## GaTeF (Pm)
r2SCAN + spin-orbit coupling results
VB spin splitting: 18 meV
α (VB spin splitting): 0.56 eV Å
spin-splitting energy ΔE (CB): 99 meV

## Sc12Co6Cu (Im-3)
r2SCAN meta-GGA results
unscreened plasma frequency: 1.69 eV
r.m.s. Fermi speed: 1.64 ×10⁵ m/s
ρλ: 33.9 ×10⁻¹⁶ Ω m²
spin polarization of the current: -9 %

## Fr₃(NH₃)₄F₃ (I-43d)
r2SCAN meta-GGA results
average volume of francium atoms by Bader partitioning: 39.8 Å3
average volume of nitrogen atoms by Bader partitioning: 19.9 Å3
average volume of hydrogen atoms by Bader partitioning: 3.0 Å3
average volume of fluorine atoms by Bader partitioning: 16.3 Å3

## NaNbF5 (C2/c)
r2SCAN meta-GGA results
average volume per atom: 15.6 A^3/atom